According to rev-vdW-DF2, a Sb-for-Te substitution (site 2 of 2) in zirconium ditelluride (ZrTe2) (P63mc, hexagonal) (site fraction 1/16) has a ΔE_sub of 1.25 eV.
At the SevenNet-0 (machine-learned potential) level, P substituting for As in Zr3Ti3SiAs2 (P31m) (1 in 6) shows a ΔE_sub of -0.57 eV.
According to DFT-r2SCAN, an Al-for-Sn substitution in SnGe6Se3Te4 (Cm, monoclinic) (site fraction 1/4) (remark: doubtful: it includes the strain energy of another functional's geometry) has a ΔE_sub of 0.23 eV.
According to DFT-PBEsol, Hf substituting for Zr in Zr3Au3Cu2 (P-62m) (1 in 9) has a ΔE_sub of 0.07 eV.
At the DFT-HSE06 level, a Zr-for-Ca substitution (site 3 of 3) in 5H-CaAlSi (P-6m2, hexagonal) (site fraction 1/15) shows a ΔE_sub of 0.15 eV.
According to DFT-PBEsol, In substituting for Ti in TiRh3 (Pm-3m) (1 in 8) has a ΔE_sub of 2.07 eV.
At the LAK level, Sb substituting for Ge in Mg3PtAl3Ge2 (P-62m) (1 in 6) (remark: doubtful: it includes the strain energy of another functional's geometry) shows a ΔE_sub of 0.26 eV.
According to TM, a Ga-for-Ge substitution in strontium orthogermanate (Sr2GeO4) (P21/c, monoclinic) (site fraction 1/4) (remark: doubtful: it includes the strain energy of another functional's geometry) has a ΔE_sub of 2.14 eV.
According to DFT-HSE06, a substitutional P dopant in selenium (Se) (Pm-3m, cubic) (site fraction 1/32) (remark: doubtful) has a ΔE_sub of 0.47 eV.
According to PET-OMat-S (machine-learned potential), an As-for-S substitution in Cu2B2SSe3 (C2, monoclinic) (site fraction 1/4) has a ΔE_sub of 1.11 eV.
At the PET-OMat-S (machine-learned potential) level, Mo substituting for Si in Fe2Si (P-3m1) (1 in 12) shows a ΔE_sub of 1.55 eV.
According to SevenNet-0 (machine-learned potential), an Au-for-Pt substitution (next to 8 Nb and 4 Pt) in Nb2Pt3 (C2/m, monoclinic) (site fraction 1/21) has a ΔE_sub of 1.02 eV.